[ωB97M-V//ωB97X-D3(BJ)] capture of a free electron by vapor-phase Lu(OH)3 with dissociation to Lu(OH)2⁻ + OH (remark: not checked against measurements): thermodynamic threshold energy at 0 K = 4.24 eV
[B2GP-PLYP-D3(BJ)//ωB97X-D3(BJ)] gas-phase DI channel e⁻ + Hf(O)H2 → 2e⁻ + HfH2⁺ + O (remark: not checked against measurements): thermodynamic threshold energy at 0 K = 15.01 eV
[PBE0-D3(BJ)//ωB97X-D3(BJ)] the gas-phase dissociative electron attachment e⁻ + Ru(dmpd) → Ru⁻ + dmpd, dmpd: 2,4-dimethylpentadienyl (remark: not checked against measurements; an atom's spin-orbit lowering may be too small): thermodynamic threshold energy at 0 K = 2.11 eV
[r2SCAN-D4//ωB97X-D3(BJ)] dissociative attachment process e + ScCl3(CO) → Cl + ScCl2(CO)⁻ in the gas phase (remark: not checked against measurements; a ground state's spin is unsure): thermodynamic threshold energy at 0 K = 3.11 eV
[B2GP-PLYP-D3(BJ)//ωB97X-D3(BJ)] the gas-phase dissociative electron attachment e⁻ + HfCl(NH2)2 → Hf(NH2)2 + Cl⁻ (remark: not checked against measurements; the spin-orbit correction may lower a closed shell slightly too much): thermodynamic threshold energy at 0 K = 1.70 eV
[CCSD(T)//ωB97X-D3(BJ)] dipolar dissociation (DD) channel e⁻ + RuCl2(CO) → Cl⁻ + [RuCl(CO)]⁺ + e⁻ (gas phase) (remark: not checked against measurements): thermodynamic threshold energy at 0 K = 8.43 eV
[PBE0-D3(BJ)//ωB97X-D3(BJ)] gas-phase DI channel e⁻ + InH3(PH3) → 2e⁻ + InH2(PH3)⁺ + H (remark: not checked against measurements): thermodynamic threshold energy at 0 K = 8.80 eV
[CCSD(T)//ωB97X-D3(BJ)] gas-phase ion-pair formation e⁻ + SnMeEt → SnEt⁺ + CH3⁻ + e⁻ (remark: not checked against measurements): thermodynamic threshold energy at 0 K = 9.03 eV